Task: estimate the harmonic transition-state theory on RPBE//rev-vdW-DF2 result for CHCCCHO* → CCCHO* + CH* on Mo(110).
Answer: lg(k_fwd/s⁻¹) at 200 °C 5.6, lg(k_fwd/s⁻¹) at 300 °C 6.9, lg(k_fwd/s⁻¹) at 400 °C 7.8 and log10 of the reverse rate constant in s⁻¹ at 300 °C, per site at unit coverages 2.0

Task: estimate the harmonic transition-state theory on optB88-vdW//rev-vdW-DF2 result for the elementary step CH3CNH* + * → CH2CNH* + H* on Rh(111) (remark: the same calculation in rev-vdW-DF2 missed its lab check on barriers).
Answer: lg(k_fwd/s⁻¹) at 200 °C 4.4, lg(k_fwd/s⁻¹) at 300 °C 5.8, lg(k_fwd/s⁻¹) at 400 °C 6.9 and log10 of the reverse rate constant in s⁻¹ at 300 °C, per site at unit coverages 7.2